Q: What does r2SCAN+rVV10 give for the (001) surface of Pd3B [Pnma] (4.8 Å film) (remark: doubtful: it includes the strain energy of another functional's geometry)?
A: The surface energy is 1.77 J/m².

Q: What does PET-OMat-S (machine-learned potential) give for the (11-20) surface of Ga3PAsSb [P3m1, #156] (8.1 Å film)?
A: The surface energy is 0.46 J/m².

Q: What does DFT-LDA give for a two-dimensional crystal of SnZnTe2 [R3m, #160] (1 layer)?
A: The mean electron effective mass is 0.32 electron masses.

Task: estimate the SCAN result for a sheet of BiSbSeTe2.
Answer: mean electron effective mass 0.10 electron masses

Q: What does AM05 give for the (001) surface of SiGe [C2/c, #15] (11.1 Å film, hydrogen-capped)?
A: The electron affinity is 3.53 eV.

Task: estimate the WC result for the (110) surface of rock-salt tin(II) selenide (14.7 Å film) (remark: doubtful: it includes the strain energy of another functional's geometry).
Answer: surface energy 0.44 J/m²

Task: estimate the PBE+D3(BJ) result for a two-dimensional crystal of LuTlAsCl [R3m, #160] (1 layer).
Answer: cleavage energy 0.26 J/m²

Task: estimate the PBE+D4 result for B4SbP3 [P-43m].
Answer: highest zone-centre vibration of the computed cell 799.5 cm⁻¹ and energy of mixing from BP and BSb in the F-43m structure 120.6 meV/atom

Q: What does PBE+D3(BJ) give for CdZn3Se2Te2 [Cmm2, #35] (remark: doubtful: it includes the strain energy of another functional's geometry)?
A: The formation energy is -0.54 eV per atom.

Task: estimate the GGA-PBEsol result for Li4WO4 [I4/m, #87].
Answer: lattice constant a 7.742 Å, lattice constant c 3.053 Å, density 5.002 g/cm³, mean distance to the nearest neighbour 1.904 Å and shortest distance between two atoms 1.901 Å

Q: What does HSE06@PBE give for Mg2Cd2HgTe5 [C2, #5]?
A: The calculated band gap is 1.74 eV.

Q: What does HSE06@PBE give for InGaAlP3 [Imm2]?
A: The calculated smallest direct gap is 2.115 eV.

Task: estimate the r²SCAN result for a neutral Pb-on-Se antisite (site 2 of 3) in Pb2SeTe [P1] (24-atom cell) (remark: doubtful: the moment doesn't fit the electron count, so bands are partly filled on this k-mesh).
Answer: calculated gap between filled and empty levels 0.000 eV

Q: What does DFT-LDA give for CdCl2 (cadmium(II) chloride) [P-4m2, #115]?
A: The mean electron effective mass is 0.31 electron masses.

Task: estimate the WC result for the (101) surface of theta-Al2Cu [I4/mcm, #140] (7.5 Å film) (remark: doubtful: it includes the strain energy of another functional's geometry).
Answer: surface energy 1.27 J/m²

Task: estimate the r²SCAN result for a neutral interstitial hydrogen atom in MoAl12 [Im-3, #204] (26-atom cell).
Answer: density of states within about 0.4 eV of the Fermi level 0.281 states/eV per atom